- lanthanum platinum oxide (La2PtO2) (I4/mmm), (001) surface, terminated by a half layer of Pt over La, from the bulk band edges: r²SCAN ionization potential 4.91 eV
- GdAl2 (Fd-3m), (100) surface, ending in half a plane of Gd over 2 Al: r²SCAN local moment on the gadolinium atoms nearest the surface 7.44 μB